Compound  Symmetry  System  Theory  Result
Ge1 S4 Si1  I-4, no. 82  calculated at 300 K  r2SCAN meta-GGA  frequency below which heat is carried (50%) 57 cm-1; frequency below which heat is carried (90%) 122 cm-1
SrGeOSe2  P212121  -  r2SCAN meta-GGA  powder d 1.19 pm/V; largest d with pump and harmonic polarised alike 1.62 pm/V; Miller ratio 0.025 pm/V